Computed values

With r²SCAN+rVV10, we obtain for one Sr atom on free-standing monolayer 1H-MoSe2 with a vacancy of one Mo and three of its Se neighbours (cut from the upper face) (where it lands from below) a q_Bader(Sr) of 1.48 e, a Sr magnetic moment (Hirshfeld) of 0.00 μB, a total magnetisation of 0.0 μB, a shortest strontium–selenium distance of 3.12 Å and a shortest strontium–molybdenum distance of 3.22 Å.